formula & space group & case & theory & remark & maximum zone-center phonon frequency (no LO-TO splitting) [cm⁻¹] \\
\hline
SrAg2Te2 & P-3m1 & - & vdW-DF3-opt2 & without LO-TO splitting & 128 \\
Zr$_{2}$CoIr$_{3}$In$_{2}$ & C222 & - & DFT-HSE06 & without LO-TO splitting & 257 \\
CdPbF$_{6}$ & R$\bar{3}$ & (0001)-plane biaxial strain: +3%, cell clamped out of plane & DFT (LDA) & without LO-TO splitting & 507 \\
RbF$_{2}$ & I4/mmm & - & DFT-r2SCAN & without LO-TO splitting & 418 \\
In2AlBi3 & Cm & - & PET-OMAD-S (machine-learned potential) & without LO-TO splitting & 181 \\
YPtAuAg & I$\bar{4}$m2 & - & DFT-r2SCAN & without LO-TO splitting & 185 \\
TlKF$_{2}$ & R$\bar{3}$m & - & DFT-r2SCAN & without LO-TO splitting & 260 \\
MgMnP & P4/nmm & - & MACE-MPA-0 (machine-learned potential) & without LO-TO splitting & 284 \\
LiCu$_{3}$ & Pm$\bar{3}$m & sheared by +2.4% between the [110] and [001] axes & vdW-DF2 & without LO-TO splitting & 356 \\
KCuCl$_{2}$ & I$\bar{4}$2d & -0.75% equibiaxial strain in (001) & r2SCAN+D4 & without LO-TO splitting & 270 \\
BaSr3H4As4 & Imm2 & - & DFT-HSE06 & without LO-TO splitting & 2268 \\
FeIr$_{2}$Rh & I$\bar{4}$m2 & external pressure of 4 GPa & DFT-HSE06 & without LO-TO splitting & 228 \\